Relaxed structures from a DFT study of an O vacancy near the interface of SiO2 on 4H-SiC(11-20)

They can include metastable forms and reference structures, such as a clean host or a free molecule. Learned potentials proposed many of the starting structures, and made any amorphous part.

A reaction's end (C80H6O56Si106), relaxed in r2SCAN:
248
Lattice="10.6618 0 0 0 10.0772 0 0.455 0.5969 26.1351" pbc="T T T"
C 8.103 2.132 0.533
Si 2.796 0.188 0.647
C 2.817 2.108 0.596
C 6.404 9.545 0.642
Si 8.106 0.234 0.738
Si 4.567 5.216 0.725
C 4.537 7.105 0.684
Si 6.329 7.652 0.693
Si 1.013 2.664 0.78
Si 6.327 2.751 0.769
C 0.927 4.56 0.784
C 6.336 4.624 0.802
Si 9.915 5.38 0.787
C 10.038 7.251 0.773
C 1.081 9.549 0.796
Si 1.157 7.703 0.935
Si 9.011 2.757 2.143
Si 0.113 0.205 2.248
Si 5.437 0.18 2.177
Si 3.69 2.698 2.192
C 3.678 4.58 2.245
C 7.257 7.134 2.241
C 3.666 9.645 2.213
C 9.004 9.684 2.247
C 0.108 2.086 2.271
C 5.454 2.068 2.26
C 9.016 4.648 2.268
Si 1.904 5.19 2.296
Si 7.238 5.25 2.304
Si 3.708 7.741 2.271
Si 9.03 7.798 2.255
C 1.975 7.059 2.401
C 2.78 2.087 3.743
C 8.12 2.115 3.724
C 6.344 9.643 3.734
Si 2.787 0.196 3.759
Si 8.113 0.223 3.77
Si 0.999 2.709 3.801
Si 6.338 2.71 3.784
C 1.004 4.588 3.822
C 6.337 4.598 3.81
Si 4.567 5.226 3.786
Si 9.898 5.239 3.808
C 4.601 7.125 3.789
C 9.902 7.14 3.797
Si 1.021 7.747 3.843
Si 6.366 7.759 3.776
C 1.014 9.637 3.78
Si 0.117 0.195 5.318
Si 5.447 0.194 5.287
C 0.111 2.085 5.329
C 5.447 2.086 5.314
Si 3.669 2.71 5.294
Si 9.001 2.72 5.294
C 3.672 4.599 5.318
C 9.004 4.606 5.33
Si 1.899 5.229 5.343
Si 7.228 5.234 5.333
C 7.24 7.13 5.314
Si 3.684 7.75 5.316
Si 9.009 7.76 5.324
C 3.673 9.639 5.298
C 8.998 9.651 5.307
C 1.908 7.124 5.36
Si 2.779 0.193 6.838
Si 8.108 0.198 6.842
C 2.776 2.087 6.832
C 8.107 2.091 6.836
C 4.569 7.125 6.843
Si 6.342 7.753 6.839
C 6.333 9.64 6.829
Si 0.999 2.711 6.864
Si 6.33 2.712 6.851
C 1.005 4.599 6.872
C 6.336 4.6 6.86
Si 4.562 5.231 6.853
Si 9.894 5.234 6.861
C 9.899 7.13 6.856
Si 1.011 7.752 6.875
C 1.002 9.641 6.855
Si 5.438 0.193 8.368
Si 10.769 0.196 8.392
C 5.437 2.087 8.385
C 10.766 2.089 8.404
Si 3.66 2.709 8.372
Si 8.992 2.714 8.383
C 3.67 4.597 8.386
C 9.002 4.601 8.389
Si 1.896 5.231 8.404
Si 7.227 5.232 8.388
C 1.901 7.126 8.402
C 7.233 7.126 8.367
Si 3.675 7.749 8.372
Si 9.005 7.753 8.384
C 3.663 9.637 8.374
C 8.993 9.642 8.379
C 2.763 2.081 9.897
C 8.096 2.088 9.919
Si 0.99 2.712 9.949
Si 6.321 2.71 9.927
C 1.007 4.599 9.941
C 6.337 4.597 9.921
Si 4.563 5.227 9.92
Si 9.896 5.231 9.919
C 4.57 7.12 9.891
C 9.902 7.126 9.914
Si 1.01 7.752 9.931
Si 6.343 7.751 9.891
C 0.989 9.644 9.931
C 6.322 9.64 9.903
Si 2.766 10.266 9.911
Si 8.099 10.27 9.913
Si 3.642 2.703 11.427
C 9.011 4.6 11.449
Si 7.234 5.229 11.447
C 7.258 7.124 11.403
Si 3.676 7.736 11.414
Si 9.027 7.755 11.448
C 3.65 9.627 11.447
C 8.981 9.642 11.449
Si 5.415 10.276 11.434
C 5.417 2.089 11.466
C 10.747 2.101 11.509
Si 8.978 2.712 11.459
C 3.671 4.583 11.454
Si 1.906 5.231 11.476
C 1.905 7.125 11.458
Si 10.754 10.278 11.473
C 2.706 2.058 12.906
C 4.62 7.059 12.878
Si 6.355 7.761 12.895
C 8.057 2.066 12.99
Si 6.305 2.711 13.019
C 1.057 4.641 13.049
C 6.351 4.59 12.997
Si 4.572 5.182 12.994
Si 9.927 5.249 12.965
C 9.933 7.131 12.989
Si 1.047 7.763 13.01
C 0.967 9.638 13.008
C 6.276 9.652 12.956
Si 8.057 10.246 12.981
Si 2.728 10.256 12.979
Si 0.99 2.744 13.062
Si 3.537 2.622 14.428
Si 8.945 2.744 14.441
C 7.242 7.176 14.405
Si 3.821 7.706 14.372
C 5.323 2.069 14.537
C 9.01 4.623 14.47
Si 7.262 5.321 14.464
C 2.045 7.224 14.537
Si 8.996 7.715 14.508
C 3.68 9.546 14.463
C 8.96 9.572 14.464
Si 10.672 10.227 14.519
Si 5.403 10.258 14.53
C 10.693 2.048 14.589
C 3.7 4.523 14.585
Si 1.964 5.345 14.601
H 8.466 9.941 15.37
H 2.846 2.105 15.624
O 4.744 7.292 15.691
O 6.417 5.028 15.83
O 0.932 5.065 15.828
O 9.674 6.928 15.832
Si 6.28 7.869 15.826
O 3.038 9.496 15.801
O 6.167 9.513 15.771
O 5.452 2.707 15.858
Si 9.983 5.317 15.912
O 0.535 9.47 15.873
O 8.419 2.349 15.962
O 0.308 2.436 16.001
Si 4.976 4.301 15.973
Si 1.766 8.418 15.98
Si 9.65 2.799 16.95
O 7.091 7.525 17.146
O 9.572 4.423 17.221
O 4.373 4.623 17.424
O 1.666 7.623 17.38
O 9.641 2.025 18.337
Si 7.171 7.698 18.741
Si 4.557 4.251 18.976
Si 1.643 7.748 18.994
O 8.481 8.58 19.109
H 7.298 6.344 19.236
O 5.788 8.434 19.154
O 3.883 2.829 19.253
O 6.118 4.207 19.356
O 3.119 8.231 19.374
O 0.457 8.761 19.399
O 4.256 10.454 19.746
O 1.432 6.365 19.831
Si 9.331 2.022 19.922
O 3.846 5.369 19.888
Si 4.466 8.877 19.939
Si 9.685 9.038 20.082
O 7.849 2.534 20.245
O 1.84 1.655 20.328
Si 3.463 1.658 20.262
O 9.52 0.519 20.433
O 10.322 3.007 20.715
Si 6.927 3.766 20.684
Si 2.513 5.597 20.779
H 7.146 7.541 21.081
Si 1.137 2.764 21.296
O 1.896 4.195 21.27
O 7.73 5.047 21.259
O 9.62 8.266 21.495
O 4.624 8.469 21.489
O 3.817 1.891 21.816
O 5.934 3.327 21.859
Si 7.17 6.385 21.968
O 3.007 6.459 22.071
O 5.64 6.218 22.49
Si 4.369 7.239 22.499
Si 5.087 2.266 22.713
O 1.085 2.223 22.831
O 5.944 0.942 22.997
Si 8.989 8.269 22.974
O 8.22 6.833 23.133
O 7.95 9.477 23.225
Si 7.207 0.637 23.96
O 8.12 1.986 23.951
O 10.055 3.744 24.023
O 4.315 7.885 23.964
O 10.216 8.324 24.019
O 4.576 2.923 24.083
Si 0.878 3.115 24.163
O 2.235 4.021 24.332
O 7.603 4.532 24.453
Si 8.666 3.284 24.757
Si 3.642 3.687 25.136
Si 3.928 8.374 25.43
O 6.461 10.491 25.41
O 4.302 5.126 25.542
Si 7.781 5.817 25.481
O 7.449 7.447 25.516
Si 10.319 9.018 25.46
O 3.854 10.014 25.507
O 0.97 10.001 25.573
O 9.14 10.126 25.556
O 0.759 2.475 25.651
H 6.014 2.892 25.75
O 9.391 5.67 25.669
O 2.442 7.769 25.753
H 1.909 5.55 26.047

A reaction's end (C80H6O56Si106), relaxed in HSE06:
248
Lattice="10.6618 0 0 0 10.0772 0 0.455 0.5969 26.1351" pbc="T T T"
C 8.106 2.13 0.546
Si 2.798 0.149 0.618
C 2.831 2.079 0.586
C 6.41 9.536 0.605
Si 8.115 0.222 0.728
Si 4.571 5.198 0.748
C 4.551 7.082 0.673
Si 6.34 7.634 0.667
C 1.073 9.512 0.744
Si 1.027 2.638 0.779
Si 6.332 2.735 0.788
C 0.933 4.534 0.797
C 6.333 4.604 0.843
Si 9.92 5.355 0.816
C 10.049 7.221 0.762
Si 1.174 7.671 0.897
Si 0.125 0.172 2.225
Si 5.445 0.153 2.164
Si 3.697 2.669 2.192
Si 9.021 2.733 2.154
C 7.269 7.116 2.228
Si 9.046 7.777 2.249
C 3.67 9.62 2.197
C 9.011 9.664 2.24
C 5.461 2.041 2.268
C 0.121 2.057 2.268
C 3.683 4.553 2.257
C 9.026 4.624 2.292
Si 1.911 5.165 2.303
Si 7.25 5.231 2.328
Si 3.718 7.717 2.259
C 1.983 7.035 2.381
C 2.793 2.061 3.744
C 8.132 2.091 3.73
C 6.354 9.62 3.728
Si 2.799 0.169 3.751
Si 8.125 0.199 3.768
Si 1.012 2.681 3.801
Si 6.35 2.685 3.792
C 1.016 4.563 3.829
C 6.348 4.576 3.826
Si 4.577 5.202 3.794
Si 9.911 5.217 3.822
C 4.612 7.102 3.782
C 9.915 7.118 3.795
Si 1.035 7.722 3.831
Si 6.378 7.736 3.772
C 1.026 9.611 3.766
Si 0.132 0.17 5.311
Si 5.462 0.169 5.289
C 0.127 2.06 5.33
C 5.462 2.062 5.322
Si 3.684 2.684 5.296
Si 9.016 2.695 5.299
C 3.687 4.575 5.325
C 9.018 4.582 5.341
Si 1.914 5.205 5.346
Si 7.243 5.211 5.346
C 7.254 7.107 5.316
Si 3.7 7.726 5.314
Si 9.024 7.737 5.325
C 3.687 9.615 5.294
C 9.012 9.627 5.305
C 1.923 7.1 5.353
Si 2.798 0.168 6.838
Si 8.126 0.174 6.845
C 2.794 2.062 6.835
C 8.124 2.068 6.84
C 4.586 7.102 6.846
Si 6.359 7.729 6.85
C 6.35 9.617 6.835
Si 1.017 2.687 6.865
Si 6.348 2.688 6.86
C 1.022 4.575 6.875
C 6.353 4.577 6.872
Si 4.579 5.207 6.858
Si 9.911 5.211 6.868
C 9.915 7.107 6.859
Si 1.029 7.728 6.873
C 1.02 9.617 6.851
C 5.458 2.063 8.396
C 10.787 2.065 8.405
Si 3.68 2.685 8.375
Si 9.012 2.69 8.386
C 3.69 4.574 8.39
C 9.021 4.579 8.394
Si 1.916 5.207 8.405
Si 7.246 5.209 8.401
C 1.921 7.103 8.402
C 7.251 7.105 8.387
Si 3.696 7.725 8.379
Si 9.025 7.73 8.392
C 3.684 9.613 8.378
C 9.013 9.619 8.382
Si 5.46 10.246 8.381
Si 10.79 10.249 8.39
C 2.786 2.057 9.901
C 8.117 2.064 9.922
Si 1.012 2.688 9.948
Si 6.343 2.687 9.94
C 1.028 4.576 9.941
C 6.36 4.576 9.936
Si 4.585 5.203 9.924
Si 9.916 5.209 9.921
C 4.592 7.097 9.902
C 9.923 7.104 9.922
Si 1.032 7.729 9.933
Si 6.366 7.727 9.923
C 1.013 9.621 9.93
C 6.345 9.617 9.923
Si 2.791 10.241 9.918
Si 8.122 10.247 9.918
Si 3.667 2.678 11.431
C 9.033 4.578 11.45
Si 3.706 7.712 11.431
C 5.443 2.065 11.483
C 10.77 2.079 11.505
Si 9 2.69 11.458
C 3.696 4.561 11.452
Si 1.93 5.209 11.472
Si 7.257 5.207 11.466
C 1.93 7.102 11.46
C 7.279 7.105 11.454
Si 9.05 7.735 11.46
C 3.678 9.601 11.456
C 9.006 9.621 11.452
Si 5.442 10.25 11.462
Si 10.782 10.257 11.471
C 2.733 2.029 12.905
C 4.651 7.035 12.902
C 8.081 2.045 12.987
Si 6.327 2.685 13.041
C 1.079 4.62 13.039
C 6.378 4.57 13.017
Si 4.598 5.158 12.991
Si 9.949 5.23 12.959
C 9.952 7.113 13.001
Si 1.073 7.742 13.01
Si 6.384 7.74 12.973
C 1 9.617 13.003
C 6.302 9.63 12.999
Si 2.767 10.228 12.99
Si 8.081 10.226 12.984
Si 1.016 2.721 13.052
Si 3.567 2.591 14.425
Si 8.978 2.729 14.428
Si 3.861 7.68 14.403
C 9.035 4.609 14.463
Si 7.285 5.303 14.495
C 2.076 7.206 14.529
C 7.256 7.163 14.534
Si 9.017 7.701 14.527
C 3.715 9.522 14.494
C 8.986 9.557 14.461
Si 10.695 10.216 14.499
C 5.354 2.039 14.575
C 10.723 2.037 14.575
C 3.72 4.495 14.555
Si 1.994 5.326 14.58
Si 5.448 10.214 14.6
H 8.493 9.935 15.365
H 2.864 2.091 15.622
O 4.751 7.26 15.742
O 0.965 5.055 15.807
O 9.705 6.92 15.843
O 0.558 9.465 15.849
O 3.052 9.473 15.797
O 5.445 2.705 15.868
O 6.427 5 15.852
Si 10.023 5.314 15.887
O 6.192 9.452 15.861
O 8.463 2.333 15.95
O 0.344 2.433 15.959
Si 4.969 4.3 15.954
Si 6.282 7.806 16.037
Si 1.777 8.405 15.958
Si 9.7 2.808 16.914
O 9.603 4.422 17.181
O 4.282 4.694 17.344
O 1.64 7.621 17.354
O 6.849 7.458 17.533
O 9.728 2.095 18.324
Si 4.402 4.384 18.91
H 9.317 6.014 18.907
Si 1.639 7.884 18.946
Si 7.083 7.926 19.114
O 3.697 2.991 19.196
O 3.172 8.254 19.249
O 8.505 8.726 19.155
O 5.954 4.32 19.297
O 0.509 8.998 19.263
O 5.798 8.883 19.381
H 9.713 6.078 19.53
O 3.926 0.547 19.577
O 3.672 5.496 19.797
Si 9.278 2.175 19.869
O 1.336 6.591 19.883
Si 4.317 9.129 19.942
O 7.753 2.629 20.032
Si 9.772 9.245 20.032
Si 3.29 1.843 20.22
O 1.683 1.877 20.337
O 9.5 0.698 20.413
Si 6.841 3.84 20.556
O 10.165 3.201 20.739
Si 2.415 5.764 20.772
O 7.673 5.127 21.018
Si 7.109 6.631 21.219
Si 0.987 2.969 21.309
O 1.751 4.394 21.295
O 9.897 8.564 21.481
O 4.266 8.855 21.534
O 3.8 1.999 21.737
O 5.946 3.388 21.804
O 5.596 6.624 21.839
O 2.977 6.599 22.044
O 8.025 7.188 22.448
Si 4.316 7.465 22.36
Si 5.07 2.343 22.651
O 1.018 2.351 22.809
Si 8.984 8.43 22.798
O 5.924 1.028 22.982
O 8.01 9.663 23.145
Si 7.196 0.727 23.936
O 4.419 7.832 23.928
O 8.102 2.068 23.971
O 4.564 2.985 24.031
O 10.037 8.224 24.019
O 10.054 3.813 24.087
Si 0.865 3.167 24.188
O 2.231 4.047 24.367
O 7.602 4.588 24.457
Si 8.66 3.342 24.787
Si 3.648 3.69 25.137
Si 3.961 8.331 25.388
Si 10.28 8.963 25.428
O 6.483 10.503 25.389
Si 7.763 5.801 25.542
O 7.439 7.416 25.473
O 0.956 9.932 25.538
O 3.872 9.97 25.487
O 0.771 2.459 25.644
O 4.315 5.112 25.567
O 9.152 10.119 25.552
O 9.368 5.648 25.725
O 2.472 7.734 25.718
H 6.019 2.903 25.752
H 1.909 5.534 26.062

A reaction's end (C80H6O56Si106), relaxed in HSE06:
248
Lattice="10.6618 0 0 0 10.0772 0 0.455 0.5969 26.1351" pbc="T T T"
C 2.82 2.097 0.611
C 8.103 2.126 0.557
Si 2.792 0.176 0.662
Si 4.568 5.207 0.748
C 4.536 7.096 0.694
Si 6.329 7.64 0.708
C 6.401 9.538 0.651
Si 8.104 0.226 0.759
Si 1.018 2.658 0.795
Si 6.328 2.745 0.789
C 0.93 4.553 0.804
C 6.336 4.615 0.83
Si 9.917 5.373 0.812
C 10.039 7.243 0.79
C 1.074 9.541 0.804
Si 1.158 7.696 0.954
Si 5.438 0.169 2.187
Si 3.69 2.688 2.205
Si 9.011 2.748 2.16
C 3.666 9.636 2.225
Si 0.114 0.196 2.26
C 0.108 2.078 2.283
C 5.453 2.057 2.274
C 3.678 4.57 2.262
C 9.017 4.64 2.287
Si 1.905 5.18 2.312
Si 7.24 5.243 2.325
C 7.259 7.126 2.255
Si 3.709 7.732 2.281
Si 9.031 7.79 2.27
C 9.005 9.676 2.263
C 1.978 7.049 2.416
C 8.119 2.108 3.735
C 6.344 9.635 3.743
Si 2.786 0.187 3.767
Si 8.112 0.216 3.781
C 2.779 2.079 3.752
Si 0.999 2.7 3.811
Si 6.338 2.702 3.795
C 1.004 4.58 3.835
C 6.337 4.59 3.824
Si 4.568 5.219 3.798
Si 9.9 5.232 3.822
C 4.603 7.117 3.797
C 9.905 7.132 3.807
Si 6.367 7.752 3.786
C 1.015 9.629 3.789
Si 1.022 7.739 3.853
Si 0.116 0.188 5.323
Si 5.446 0.187 5.292
C 0.109 2.077 5.335
C 5.444 2.079 5.32
Si 3.668 2.703 5.299
Si 9 2.713 5.301
C 3.672 4.592 5.325
C 9.004 4.599 5.339
Si 7.23 5.227 5.342
C 7.242 7.122 5.32
Si 3.685 7.743 5.32
Si 9.01 7.753 5.331
C 3.673 9.632 5.303
C 8.998 9.644 5.313
Si 1.9 5.222 5.351
C 1.91 7.117 5.367
Si 2.778 0.187 6.839
Si 8.107 0.192 6.844
C 2.773 2.08 6.833
C 8.105 2.085 6.838
C 4.571 7.119 6.845
Si 6.343 7.747 6.842
C 6.333 9.635 6.83
Si 0.998 2.705 6.867
Si 6.329 2.706 6.854
C 1.005 4.593 6.876
C 6.335 4.594 6.865
Si 4.563 5.225 6.856
Si 9.895 5.229 6.865
C 9.901 7.124 6.859
Si 1.012 7.746 6.879
C 1.002 9.634 6.857
Si 10.768 0.191 8.39
C 5.434 2.081 8.384
C 10.764 2.083 8.403
Si 3.658 2.704 8.369
Si 8.991 2.709 8.382
C 3.669 4.592 8.386
C 9.001 4.596 8.388
Si 1.897 5.226 8.404
Si 7.228 5.227 8.388
C 1.902 7.121 8.402
C 7.234 7.121 8.366
Si 3.675 7.744 8.37
Si 9.006 7.748 8.383
C 3.663 9.632 8.372
C 8.993 9.637 8.377
Si 5.437 10.266 8.366
C 2.76 2.076 9.891
C 8.093 2.083 9.915
Si 0.988 2.708 9.944
Si 6.319 2.706 9.922
C 1.006 4.594 9.937
C 6.337 4.593 9.917
Si 4.563 5.223 9.915
Si 9.896 5.227 9.914
C 4.571 7.116 9.885
C 9.904 7.121 9.91
Si 1.01 7.748 9.927
Si 6.344 7.747 9.886
C 0.988 9.64 9.925
C 6.322 9.636 9.896
Si 2.764 10.262 9.905
Si 8.097 10.266 9.907
Si 3.64 2.7 11.417
C 3.671 4.58 11.445
C 9.01 4.596 11.441
Si 7.234 5.226 11.439
C 7.26 7.121 11.395
Si 3.677 7.733 11.405
Si 9.028 7.752 11.439
C 3.649 9.623 11.437
C 8.98 9.639 11.438
Si 5.413 10.273 11.422
C 5.414 2.085 11.456
C 10.743 2.098 11.501
Si 8.975 2.709 11.451
Si 1.906 5.228 11.467
C 1.907 7.121 11.45
Si 10.752 10.276 11.463
C 2.702 2.055 12.891
C 4.622 7.056 12.864
Si 6.355 7.76 12.883
C 6.274 9.65 12.942
C 8.055 2.063 12.979
Si 0.986 2.741 13.049
Si 6.302 2.708 13.005
C 1.056 4.639 13.037
C 6.351 4.588 12.984
Si 4.572 5.18 12.981
Si 9.927 5.247 12.951
C 9.935 7.128 12.976
Si 1.048 7.761 12.999
C 0.967 9.636 12.993
Si 8.055 10.243 12.967
Si 2.727 10.254 12.966
Si 3.538 2.623 14.407
Si 8.949 2.744 14.428
Si 7.261 5.322 14.449
C 7.242 7.176 14.393
Si 3.822 7.709 14.353
C 8.959 9.57 14.447
C 5.322 2.072 14.52
C 9.009 4.623 14.454
C 2.047 7.226 14.524
Si 8.997 7.713 14.49
C 3.672 9.549 14.453
Si 10.67 10.228 14.498
Si 5.397 10.259 14.509
C 10.695 2.05 14.579
C 3.699 4.522 14.567
Si 1.966 5.347 14.582
H 8.464 9.939 15.352
H 2.854 2.109 15.61
O 4.743 7.301 15.671
O 6.166 9.517 15.746
O 5.456 2.707 15.821
O 6.412 5.031 15.809
O 0.933 5.075 15.807
O 9.669 6.928 15.812
Si 6.277 7.876 15.81
O 0.536 9.471 15.848
O 3.035 9.5 15.771
Si 9.986 5.321 15.889
O 0.312 2.446 15.966
O 8.434 2.352 15.951
Si 4.978 4.296 15.951
Si 1.768 8.425 15.963
Si 9.667 2.81 16.928
O 7.068 7.544 17.143
O 9.583 4.43 17.197
O 4.38 4.607 17.404
O 1.667 7.653 17.373
O 9.677 2.05 18.32
Si 7.145 7.704 18.739
Si 4.534 4.251 18.96
Si 1.632 7.772 18.987
O 8.474 8.549 19.114
O 3.861 2.829 19.229
H 7.236 6.345 19.228
O 5.778 8.462 19.162
O 6.082 4.219 19.378
O 3.107 8.251 19.374
O 0.442 8.777 19.393
O 3.803 5.369 19.85
O 1.415 6.393 19.825
O 4.246 10.468 19.757
Si 9.331 2.039 19.895
Si 4.453 8.894 19.944
Si 9.668 9.046 20.074
O 7.857 2.581 20.193
Si 3.465 1.678 20.267
O 9.475 0.528 20.389
O 1.847 1.667 20.357
O 10.318 2.994 20.724
Si 6.93 3.789 20.68
Si 2.492 5.612 20.762
H 7.144 7.574 21.067
O 7.722 5.083 21.236
Si 1.132 2.779 21.308
O 1.869 4.218 21.263
O 9.621 8.31 21.506
O 4.604 8.486 21.492
O 3.85 1.939 21.805
O 5.993 3.327 21.889
Si 7.166 6.416 21.953
O 3.007 6.463 22.051
O 5.638 6.247 22.474
Si 4.357 7.251 22.495
Si 5.109 2.286 22.726
O 1.092 2.25 22.844
O 5.944 0.955 23.031
Si 8.987 8.288 22.981
O 8.213 6.857 23.119
O 7.949 9.49 23.248
Si 7.208 0.645 23.989
O 8.123 1.987 23.987
O 4.288 7.876 23.968
O 10.209 8.33 24.033
O 4.578 2.94 24.088
O 10.056 3.742 24.054
Si 0.881 3.123 24.185
O 2.236 4.026 24.363
O 7.61 4.53 24.485
Si 8.671 3.284 24.79
Si 3.646 3.684 25.156
Si 3.921 8.363 25.441
O 6.468 10.49 25.437
Si 7.784 5.805 25.518
O 7.449 7.429 25.538
Si 10.316 9.012 25.478
O 3.851 9.999 25.526
O 4.305 5.117 25.569
O 0.964 9.994 25.602
O 9.137 10.117 25.581
O 0.767 2.473 25.666
O 9.392 5.659 25.7
H 6.014 2.895 25.765
O 2.437 7.763 25.772
H 1.909 5.545 26.067

A reaction's end (C80H4O56Si106), relaxed in HSE06:
246
Lattice="10.6618 0 0 0 10.0772 0 0.455 0.5969 26.1351" pbc="T T T"
C 8.116 2.113 0.549
Si 2.807 0.13 0.617
C 2.841 2.061 0.588
C 6.418 9.519 0.607
Si 8.123 0.206 0.73
C 4.559 7.065 0.674
Si 6.349 7.617 0.669
C 1.081 9.495 0.745
Si 1.038 2.623 0.785
Si 6.341 2.719 0.791
C 0.943 4.518 0.802
C 6.343 4.587 0.847
Si 4.581 5.181 0.75
Si 9.93 5.338 0.82
C 10.057 7.204 0.766
Si 1.182 7.654 0.9
Si 5.454 0.138 2.166
Si 0.134 0.156 2.228
Si 3.707 2.653 2.194
Si 9.03 2.718 2.158
C 7.277 7.101 2.23
C 3.678 9.604 2.198
C 9.02 9.649 2.243
C 0.13 2.041 2.273
C 5.47 2.025 2.272
C 3.692 4.538 2.26
C 9.035 4.608 2.296
Si 1.921 5.149 2.307
Si 7.259 5.216 2.331
Si 3.727 7.702 2.26
Si 9.054 7.761 2.252
C 1.992 7.02 2.384
C 2.802 2.046 3.747
C 8.142 2.077 3.734
C 6.363 9.606 3.731
Si 2.808 0.155 3.753
Si 8.134 0.184 3.771
Si 1.021 2.667 3.805
Si 6.359 2.671 3.795
C 1.025 4.549 3.833
C 6.357 4.562 3.83
Si 4.586 5.188 3.797
Si 9.92 5.203 3.826
C 4.62 7.088 3.784
C 9.924 7.104 3.798
Si 1.044 7.708 3.834
Si 6.387 7.722 3.775
C 1.035 9.597 3.769
Si 0.141 0.156 5.314
Si 5.471 0.156 5.292
C 0.136 2.047 5.334
C 5.471 2.049 5.325
Si 3.693 2.671 5.299
Si 9.025 2.682 5.303
C 3.696 4.562 5.328
C 9.027 4.569 5.346
Si 7.252 5.198 5.349
C 7.262 7.094 5.319
Si 3.708 7.713 5.316
Si 9.033 7.724 5.328
C 3.696 9.602 5.297
C 9.021 9.614 5.309
Si 1.923 5.192 5.35
C 1.932 7.087 5.357
Si 2.807 0.157 6.842
Si 8.135 0.162 6.848
C 2.803 2.051 6.838
C 8.133 2.056 6.845
C 4.595 7.09 6.849
C 6.359 9.606 6.839
Si 1.026 2.675 6.869
Si 6.357 2.676 6.864
C 1.031 4.564 6.88
C 6.362 4.566 6.876
Si 4.588 5.195 6.862
Si 9.92 5.2 6.872
C 9.924 7.096 6.863
Si 1.038 7.717 6.877
Si 6.368 7.717 6.853
C 1.029 9.605 6.855
C 5.467 2.053 8.401
C 10.796 2.055 8.409
Si 3.689 2.674 8.379
Si 9.021 2.68 8.391
C 3.699 4.564 8.394
C 9.03 4.568 8.399
Si 1.925 5.197 8.41
Si 7.255 5.199 8.405
C 1.929 7.093 8.405
C 7.26 7.094 8.39
Si 3.705 7.714 8.382
Si 9.034 7.72 8.396
C 3.693 9.603 8.381
C 9.022 9.609 8.386
Si 5.469 10.235 8.385
Si 10.799 10.239 8.395
C 2.795 2.047 9.905
C 8.127 2.056 9.928
Si 6.352 2.677 9.945
C 1.037 4.567 9.946
C 6.369 4.567 9.941
Si 4.594 5.194 9.927
Si 9.925 5.2 9.928
C 4.601 7.088 9.905
C 9.931 7.095 9.927
Si 1.041 7.72 9.937
Si 6.375 7.718 9.926
C 1.022 9.612 9.934
C 6.354 9.608 9.927
Si 2.8 10.232 9.921
Si 8.131 10.238 9.923
Si 1.021 2.679 9.953
Si 3.677 2.67 11.435
Si 3.714 7.704 11.434
C 5.453 2.057 11.488
C 10.779 2.071 11.511
Si 9.009 2.682 11.465
C 3.705 4.553 11.456
C 9.042 4.57 11.457
Si 1.939 5.201 11.477
Si 7.266 5.199 11.47
C 1.939 7.095 11.464
C 7.288 7.097 11.458
Si 9.058 7.727 11.465
C 3.687 9.593 11.459
C 9.015 9.614 11.457
Si 5.451 10.242 11.466
Si 10.79 10.249 11.476
C 2.741 2.022 12.909
C 4.66 7.028 12.903
C 8.091 2.04 12.997
Si 6.337 2.677 13.046
C 1.087 4.613 13.045
C 6.388 4.563 13.022
Si 4.607 5.151 12.994
Si 9.958 5.224 12.968
C 9.96 7.107 13.007
Si 1.081 7.736 13.014
Si 6.393 7.733 12.975
C 1.008 9.612 13.009
C 6.312 9.623 13.003
Si 2.776 10.221 12.993
Si 8.091 10.22 12.99
Si 1.025 2.715 13.057
Si 3.576 2.584 14.429
Si 8.988 2.726 14.44
Si 3.869 7.673 14.402
C 9.046 4.607 14.476
Si 7.295 5.297 14.5
C 2.085 7.201 14.531
C 7.265 7.157 14.535
Si 9.025 7.698 14.532
C 3.725 9.515 14.495
C 8.995 9.553 14.468
Si 10.705 10.212 14.507
C 5.363 2.033 14.58
C 10.733 2.034 14.584
C 3.728 4.489 14.558
Si 2.001 5.321 14.585
Si 5.457 10.206 14.604
H 8.502 9.931 15.371
H 2.875 2.085 15.627
O 4.756 7.25 15.741
O 0.973 5.058 15.815
O 3.062 9.468 15.799
O 5.455 2.7 15.872
O 6.436 4.995 15.855
Si 10.031 5.317 15.903
O 9.712 6.923 15.851
O 6.199 9.442 15.865
O 0.569 9.459 15.856
O 8.479 2.34 15.968
O 0.357 2.442 15.963
Si 4.978 4.295 15.956
Si 6.286 7.795 16.035
Si 1.789 8.4 15.96
Si 9.719 2.819 16.926
O 9.62 4.434 17.208
O 4.291 4.693 17.344
O 1.66 7.612 17.355
O 6.847 7.436 17.529
O 9.761 2.095 18.331
Si 4.386 4.345 18.903
Si 1.657 7.855 18.949
O 3.655 2.953 19.14
Si 7.09 7.892 19.108
O 8.55 8.623 19.149
O 5.93 4.254 19.31
O 3.193 8.211 19.267
O 0.538 8.976 19.276
O 5.822 8.874 19.379
O 3.933 0.516 19.585
O 3.661 5.448 19.803
Si 9.284 2.141 19.868
O 1.325 6.552 19.865
Si 4.337 9.101 19.947
O 7.76 2.602 20.02
Si 9.79 9.199 20.031
Si 3.295 1.823 20.204
O 9.473 0.649 20.379
O 1.692 1.838 20.361
Si 6.86 3.817 20.55
O 10.163 3.142 20.771
Si 2.401 5.732 20.77
O 7.704 5.122 20.951
Si 7.113 6.608 21.207
Si 0.992 2.932 21.327
O 1.738 4.366 21.304
O 9.915 8.547 21.493
O 4.297 8.823 21.537
O 3.846 2.034 21.7
O 6.012 3.392 21.842
O 5.603 6.579 21.838
O 2.975 6.579 22.031
O 8.029 7.167 22.436
Si 4.323 7.429 22.357
Si 5.099 2.345 22.648
O 1.038 2.318 22.828
Si 8.988 8.407 22.8
O 5.932 1.016 22.981
O 8.013 9.639 23.147
Si 7.202 0.708 23.936
O 4.421 7.798 23.927
O 8.112 2.047 23.975
O 4.568 2.97 24.027
O 10.036 8.199 24.026
O 10.064 3.791 24.088
Si 0.875 3.146 24.198
O 2.238 4.031 24.374
O 7.614 4.571 24.459
Si 8.67 3.322 24.789
Si 3.657 3.673 25.139
Si 3.968 8.308 25.387
Si 10.285 8.944 25.431
O 6.489 10.485 25.39
Si 7.774 5.782 25.546
O 7.449 7.397 25.475
O 0.962 9.913 25.539
O 3.878 9.947 25.486
O 4.325 5.094 25.57
O 9.159 10.101 25.555
O 0.778 2.442 25.654
O 9.38 5.63 25.728
O 2.479 7.714 25.721
H 6.029 2.887 25.755
H 1.919 5.518 26.067
